formula, case, theory, remark, shortest adsorbate-to-substrate H–Si bond distance [Å]
H adatom on Si-terminated NbSi₂(10-12) at an Si precoverage of 13.7 nm⁻², surface cell area 1.53 nm², rev-vdW-DF2, the layer has a lower arrangement that the search missed, 1.51
atomic H adsorbed on Si-terminated C54-TiSi2(111) precovered with 15.4 F per nm², surface cell area 1.36 nm², rev-vdW-DF2, the surface itself rearranges; the layer rearranges into a lower form than its reference; an adsorbed state may be short-lived; the layer has a lower arrangement that the search missed; may include a further rebuilding of the surface, 1.46